| formula | symmetry | method | remark | energy relative to the composition-weighted average of HfZrS$_{4}$ and HfTiS$_{4}$ in their P-3m1 forms [meV per atom] |
|---|---|---|---|---|
| Hf$_{4}$ZrTi$_{3}$S$_{16}$ | P-3m1 | r2SCAN+D3(BJ) | doubtful: the cell and its end members may not have kept one structure | 2.007 |